Computed values

crystal & symmetry & case & method & result \\
\hline
Bi3Mg4Rb & P4/mmm, No. 123 & substitutional Na impurity at the Rb site (Na(Rb)), site fraction 1/4 & DD-r²SCANH & calculated widest gap near the Fermi level 1.038 eV; calculated gap between filled and empty levels 1.038 eV \\
Ni3Al2 & Fdd2 & Pd substituting for Ni (site 1 of 2), 1 in 18 & BEEF-vdW & density of states within about 0.4 eV of the Fermi level 0.603 states/eV per atom \\
TaV2W3 & P4/mmm & Nb substituting for W (next to 8 V and 6 W), 1 in 12 & GGA-PBEsol & substitution energy 0.2 eV \\
Sc6RuIr4 & Immm & - & MACE-MPA-0 (machine-learned potential) & volume 18 Å³/atom \\
MnCd4S5 & I-4, No. 82 & substitutional I impurity at the S site (I(S)) (next to 3 Cd and 1 Mn), site fraction 1/15 & PBEsol+DMFT & largest lasting moment of a d shell in the paramagnet 4.816 μB; largest instantaneous moment of a d shell 4.836 μB \\
BeCdSe2 & Pmn21 & B substituting for Be, 1 in 8 & HSE06 hybrid DFT & substitution energy 4.1 eV \\
GaRh2CaSi & P4/nmm, No. 129 & substitutional Tl impurity at the Ga site (Tl(Ga)), site fraction 1/6 & HISS & density of states within about 0.4 eV of the Fermi level 0.260 states/eV per atom \\
Ta4La2SiGe3C2 & I4mm, No. 107 & - & GGA-PBEsol & calculated band gap 0.0 eV \\